With LDA, we obtain for Mg5S3Se2 (space group Cm) (-1.2% biaxial strain in the (001) plane) a cell volume per atom of 23.1 Å^3/atom.